{"compound": "Zr2WSiGe", "space_group": "Pmc21", "system": "2 + 2 superlattice", "method": "WC", "density of states within about 0.4 eV of the Fermi level [states/eV per atom]": 0.368}
{"compound": "Zr2Si", "space_group": "P4/nmm, no. 129", "method": "HSE06", "density of states within about 0.4 eV of the Fermi level [states/eV per atom]": 0.572, "shear modulus (Hill average) [GPa]": 64.50, "Young's modulus (Hill average) [GPa]": 165.1, "elastic constant C11 [GPa]": 168.7, "elastic constant C12 [GPa]": 106.7, "elastic constant C13 [GPa]": 73.58}
{"compound": "1T-PtSe2", "method": "rev-vdW-DF2", "density of states within about 0.4 eV of the Fermi level [states/eV per atom]": 0.301, "shear modulus (Hill average) [GPa]": 36.60, "Young's modulus (Hill average) [GPa]": 90.95, "elastic constant C11 [GPa]": 176.1, "elastic constant C12 [GPa]": 58.41, "elastic constant C13 [GPa]": 36.77}
{"compound": "ordered IrRh2Al1.5Ga1.5", "space_group": "Pmmm, no. 47", "system": "m/n superlattice, m = 1, n = 1", "method": "PBEsol", "density of states within about 0.4 eV of the Fermi level [states/eV per atom]": 0.368, "shear modulus (Hill average) [GPa]": 88.10, "Young's modulus (Hill average) [GPa]": 233.8, "Poisson's ratio (Hill average)": 0.327, "longitudinal speed of sound in a polycrystal [km/s]": 5.514, "transverse speed of sound in a polycrystal [km/s]": 2.797}
{"compound": "rock-salt TaC", "space_group": "Fm-3m, no. 225", "method": "r²SCAN", "density of states within about 0.4 eV of the Fermi level [states/eV per atom]": 0.301, "shear modulus (Hill average) [GPa]": 231.5, "Young's modulus (Hill average) [GPa]": 566.4, "elastic constant C11 [GPa]": 745.5, "elastic constant C12 [GPa]": 138.8, "elastic constant C44 [GPa]": 193.0, "measured": "shear modulus 221 GPa, Young's modulus 538 GPa (preferred value), C11 595 GPa (B1, single crystal, ultrasonics), C12 150 GPa (B1, single crystal, neutron data), C44 153 GPa (B1, single crystal, ultrasonics)"}
{"compound": "K2AgF5", "space_group": "P4/mmm, no. 123", "method": "LDA", "density of states within about 0.4 eV of the Fermi level [states/eV per atom]": 0.432}
{"compound": "NbSeS", "space_group": "R-3m, no. 166", "system": "m/n superlattice, m = 2, n = 2", "method": "r²SCAN+D3(BJ)", "density of states within about 0.4 eV of the Fermi level [states/eV per atom]": 0.529}
{"compound": "Zr6SnPb", "space_group": "P-6m2, no. 187", "system": "m/n superlattice, m = 1, n = 1", "method": "r²SCAN", "density of states within about 0.4 eV of the Fermi level [states/eV per atom]": 0.898}
{"compound": "Mo4IrRhCo2", "space_group": "P4/nmm, no. 129", "system": "m/n superlattice, m = 2, n = 2", "method": "r²SCAN+rVV10", "density of states within about 0.4 eV of the Fermi level [states/eV per atom]": 0.634}
{"compound": "SnGe4C", "space_group": "Cm, no. 8", "method": "LDA", "density of states within about 0.4 eV of the Fermi level [states/eV per atom]": 0.124}
{"compound": "HfRh2AsP", "space_group": "P3m1, no. 156", "system": "m/n superlattice, m = 3, n = 3", "method": "MVS", "density of states within about 0.4 eV of the Fermi level [states/eV per atom]": 0.482}
{"compound": "Pu2Ir3Rh3B4", "space_group": "P6/mmm", "system": "1 + 1 superlattice", "method": "r²SCAN", "density of states within about 0.4 eV of the Fermi level [states/eV per atom]": 0.598, "spin polarisation near the Fermi level [%]": 59.26, "largest spin moment on one atom [μB]": 5.319}